PET-OMAD-S+D3(BJ) (machine-learned potential) predicts that W2MoSeS3Te2 (space group Cm) has a VRH shear modulus G of 50.43 GPa, a VRH Young's modulus of 123.5 GPa, a maximum phonon frequency at Γ (simulation cell) of 410.7 cm⁻¹, a mixing energy relative to W₂MoS₄Te₂ and W₂MoSe₄Te₂ in the Cm structure of -5.742 meV per atom and a ν_VRH of 0.224.

SevenNet-l3i5+D3(BJ) (machine-learned potential) gives triclinic Cu₄Cd₂Si₂Te₅S₃ (space group P1) a VRH shear modulus G of 15.83 GPa, a VRH Young's modulus of 43.45 GPa, a maximum phonon frequency at Γ (simulation cell) of 451.8 cm⁻¹, a mixing energy relative to Cu₂CdSiS₄ and Cu₂CdSiTe₄ in the Pmn21 structure of 41.23 meV per atom, a ν_VRH of 0.372 and a polycrystalline longitudinal elastic wave velocity vl of 3.758 km/s.

PET-OMAD-S (machine-learned potential) gives monoclinic Sn₂Si₅C (space group Cm) a VRH shear modulus G of 45.66 GPa, a VRH Young's modulus of 116.4 GPa, a ν_VRH of 0.275, a theoretical Vickers hardness (Hv, empirical model) of 6.895 GPa, a polycrystalline longitudinal elastic wave velocity vl of 6.033 km/s and an isotropic aggregate VS of 3.361 km/s.

PET-OMAD-S (machine-learned potential) predicts that tetragonal LaAuAl₆ (space group P4/mmm) has a VRH shear modulus G of 28.73 GPa, a VRH Young's modulus of 76.68 GPa, an elastic stiffness constant C11 of 109.6 GPa, an elastic stiffness constant C12 of 49.81 GPa, an elastic stiffness constant C13 of 66.81 GPa and an elastic stiffness constant C33 of 112.2 GPa.

GGA-PBEsol predicts that spinel ZnAl₂Se₄ has a VRH shear modulus G of 36.18 GPa, a VRH Young's modulus of 93.41 GPa, an elastic stiffness constant C11 of 101.8 GPa, an elastic stiffness constant C12 of 60.75 GPa, an elastic stiffness constant C44 of 52.86 GPa and a ν_VRH of 0.291.

MACE-MPA-0 (machine-learned potential) predicts that orthorhombic Ti₂V₄Pd₃ (space group Fmm2) has a VRH shear modulus G of 36.41 GPa, a VRH Young's modulus of 100.6 GPa, a maximum phonon frequency at Γ (simulation cell) of 266.9 cm⁻¹, a mixing energy relative to Ti₂Pd and V₂Pd in the I4/mmm structure of 39.74 meV per atom, a ν_VRH of 0.381 and a polycrystalline longitudinal elastic wave velocity vl of 4.963 km/s.

GGA-PBEsol gives tetragonal CsRbPdH₄ (space group P4̄n2) a VRH shear modulus G of 5.56 GPa, a VRH Young's modulus of 14.72 GPa, a maximum phonon frequency at Γ (simulation cell) of 1854 cm⁻¹, a mixing energy relative to Cs₂PdH₄ and Rb₂PdH₄ in the P42/mnm structure of 5.530 meV per atom, a ν_VRH of 0.322 and a polycrystalline longitudinal elastic wave velocity vl of 2.441 km/s.

PET-MAD-S 1.6 (machine-learned potential) gives rhombohedral InAu₂Sb (space group R3̄m) a VRH shear modulus G of 11.83 GPa, a VRH Young's modulus of 33.84 GPa, an elastic stiffness constant C11 of 111.3 GPa, an elastic stiffness constant C12 of 69.78 GPa, an elastic stiffness constant C13 of 71.17 GPa and an elastic stiffness constant C33 of 85.83 GPa.

r²SCAN predicts that Mg2Zn3S5 (space group C2) has a VRH shear modulus G of 28.15 GPa, a VRH Young's modulus of 74.51 GPa, a ν_VRH of 0.323, a polycrystalline longitudinal elastic wave velocity vl of 5.771 km/s, an isotropic aggregate VS of 2.950 km/s and a Debye temperature ΘD from the average sound velocity of 357.8 K.

MACE-MPA-0 (machine-learned potential) gives tetragonal Ti₈Ni₂CuAg (space group I4/mmm) a VRH shear modulus G of 49.60 GPa, a VRH Young's modulus of 132.4 GPa, a maximum phonon frequency at Γ (simulation cell) of 295.1 cm⁻¹, a mixing energy relative to Ti₄NiCu and Ti₄NiAg in the P4/mmm structure of 13.30 meV per atom, a ν_VRH of 0.335 and a polycrystalline longitudinal elastic wave velocity vl of 5.779 km/s.

PET-OMat-S (machine-learned potential) predicts that AgCdGaTeSe2 (space group Cc) has a VRH shear modulus G of 15.25 GPa, a VRH Young's modulus of 40.91 GPa, a maximum phonon frequency at Γ (simulation cell) of 226.6 cm⁻¹, a mixing energy relative to AgCdGaTe₃ and AgCdGaSe₃ in the Cc structure of 12.95 meV per atom, a ν_VRH of 0.341 and a polycrystalline longitudinal elastic wave velocity vl of 3.401 km/s.

PET-MAD-S 1.6 (machine-learned potential) gives Y9ZnGa2 (space group Cmmm) a VRH shear modulus G of 26.49 GPa, a VRH Young's modulus of 66.90 GPa, a maximum phonon frequency at Γ (simulation cell) of 171.1 cm⁻¹, a mixing energy relative to Y₃Zn and Y₃Ga in the P4/mmm structure of -6.540 meV per atom, a ν_VRH of 0.263 and a polycrystalline longitudinal elastic wave velocity vl of 4.090 km/s.

MACE-MPA-0 (machine-learned potential) gives monoclinic Hf₄Ti₂Si₃Ge (space group Cm) a VRH shear modulus G of 72.01 GPa, a VRH Young's modulus of 185.1 GPa, a maximum phonon frequency at Γ (simulation cell) of 398.8 cm⁻¹, a mixing energy relative to Hf₂TiSi₂ and Hf₂TiGe₂ in the C2/m structure of 15.65 meV per atom, a ν_VRH of 0.285 and a polycrystalline longitudinal elastic wave velocity vl of 5.119 km/s.

EAM (force field) predicts that AgCu3 (space group Imma) has a VRH shear modulus G of 43.67 GPa, a VRH Young's modulus of 118.7 GPa, a ν_VRH of 0.359, a polycrystalline longitudinal elastic wave velocity vl of 4.609 km/s, an isotropic aggregate VS of 2.161 km/s and a Debye temperature ΘD from the average sound velocity of 306.1 K.

MACE-MPA-0 (machine-learned potential) predicts that trigonal Fe₂Rh₃Cu (space group P3̄m1) has a VRH shear modulus G of 63.04 GPa, a VRH Young's modulus of 170.5 GPa, an elastic stiffness constant C11 of 313.5 GPa, an elastic stiffness constant C12 of 146.5 GPa, an elastic stiffness constant C13 of 115.8 GPa and an elastic stiffness constant C33 of 347.9 GPa.

HSE predicts that TiCo2Pt (space group P4/mmm) has a VRH shear modulus G of 156.1 GPa, a VRH Young's modulus of 388.1 GPa, an elastic stiffness constant C11 of 420.6 GPa, an elastic stiffness constant C12 of 180.5 GPa, an elastic stiffness constant C13 of 170.7 GPa and an elastic stiffness constant C33 of 385.3 GPa.

EAM (force field) predicts that tetragonal TaWMo₂ (space group P4/mmm) has a VRH shear modulus G of 111.7 GPa, a VRH Young's modulus of 293.0 GPa, an elastic stiffness constant C11 of 399.4 GPa, an elastic stiffness constant C12 of 187.6 GPa, an elastic stiffness constant C13 of 188.1 GPa and an elastic stiffness constant C33 of 401.1 GPa.

PET-MAD-S 1.6 (machine-learned potential) predicts that hexagonal ZrTa₂ (space group P6₃/mmc) has a VRH shear modulus G of 76.95 GPa, a VRH Young's modulus of 194.7 GPa, an elastic stiffness constant C11 of 255.8 GPa, an elastic stiffness constant C12 of 88.05 GPa, an elastic stiffness constant C13 of 78.76 GPa and an elastic stiffness constant C33 of 240.3 GPa.

PET-OMat-S (machine-learned potential) gives NiCu3Al6 (space group P3m1) a VRH shear modulus G of 61.52 GPa, a VRH Young's modulus of 156.1 GPa, an elastic stiffness constant C11 of 195.3 GPa, an elastic stiffness constant C12 of 85.22 GPa, an elastic stiffness constant C13 of 50.82 GPa and an elastic stiffness constant C33 of 246.3 GPa.

SevenNet-0 (machine-learned potential) predicts that trigonal La₂Pd₆B (space group P3̄m1) has a VRH shear modulus G of 22.09 GPa, a VRH Young's modulus of 61.81 GPa, an elastic stiffness constant C11 of 128.8 GPa, an elastic stiffness constant C12 of 82.06 GPa, an elastic stiffness constant C13 of 85.78 GPa and an elastic stiffness constant C33 of 158.4 GPa.

PET-OMat-S (machine-learned potential) predicts that tetragonal Ti₃MnPd₄ (space group P4/mmm) has a VRH shear modulus G of 36.05 GPa, a VRH Young's modulus of 100.4 GPa, an elastic stiffness constant C11 of 184.2 GPa, an elastic stiffness constant C12 of 144.7 GPa, an elastic stiffness constant C13 of 138.9 GPa and an elastic stiffness constant C33 of 190.2 GPa.

PET-OMat-S (machine-learned potential) gives monoclinic TaV₂N (space group C2/m) a VRH shear modulus G of 104.2 GPa, a VRH Young's modulus of 271.2 GPa, a ν_VRH of 0.301, a polycrystalline longitudinal elastic wave velocity vl of 6.099 km/s, an isotropic aggregate VS of 3.253 km/s and a Debye temperature ΘD from the average sound velocity of 466.1 K.

PET-OMat-S (machine-learned potential) predicts that FeNiCu2 (space group P4mm) has a VRH shear modulus G of 62.13 GPa, a VRH Young's modulus of 163.9 GPa, an elastic stiffness constant C11 of 261.2 GPa, an elastic stiffness constant C12 of 63.53 GPa, an elastic stiffness constant C13 of 126.9 GPa and an elastic stiffness constant C33 of 199.1 GPa.

GGA-PBEsol gives monoclinic PbCd₃SeS₃ (space group Cm) a VRH shear modulus G of 12.67 GPa, a VRH Young's modulus of 34.27 GPa, a maximum phonon frequency at Γ (simulation cell) of 306.6 cm⁻¹, a mixing energy relative to PbCd₃S₄ and PbCd₃Se₄ in the Cm structure of -0.824 meV per atom, a ν_VRH of 0.352 and a polycrystalline longitudinal elastic wave velocity vl of 3.115 km/s.